DFT results

Formula, System, Method, Remark, Result
amorphous Ga2O3, "O atom (neighbours Ga at 1.79 Å (which has 4 O), Ga at 1.82 Å (5 O)), defect-free, quenched sample 6, 1 eV broadening, energy scale calibrated to ZnO's measured peak", LAK with a full core hole on r²SCAN geometries, such values missed their lab check; a learned potential made the glass, O K-edge absorption onset at a cross section of 0.25 Mb 531.82 eV; absorption-weighted mean photon energy ⟨E⟩ at the O K edge from 528 to 548 eV 538.51 eV; O K-edge absorption peak energy (single peak) 536.1 eV
amorphous InGaO_x (In/Ga = 1/5), "O atom (neighbours Ga at 1.78 Å (which has 4 O), Ga at 1.98 Å (5 O), In at 2.11 Å (6 O)), pristine, quenched model 3, 1 eV broadening, energies calibrated against the measured ZnO peak", r²SCAN with half a core hole, not checked against measurements; a learned potential made the glass, "O K-edge absorption cross section at the 1st of 4 peaks 1.18 Mb; σ_peak (O K-edge, 2nd of 4 peaks) 0.92 Mb; σ_peak (O K-edge XAS, peak 3 of 4) 0.80 Mb; absolute height of the 4th of 4 oxygen K-edge XAS peaks 0.52 Mb"